Computed values

PBEsol on r2SCAN+rVV10 geometries predicts that a substrate-free Hf0.5Zr0.5O2 film 5 cation layers thick, cut parallel to the (101) plane of the tetragonal P42/nmc crystal (indexed using lattice parameters 3.6, 3.6 and 5.2 Å, alternating planes of hafnium and zirconium, uptake of 4 HF per 45 Å² cell on each face) (remark: not checked against measurements; the bare film is only metastable; it may have no barrier to the lower form; only metastable) has an energy change from the bare film (per HF taken up, negative if favorable) of -1.496 eV.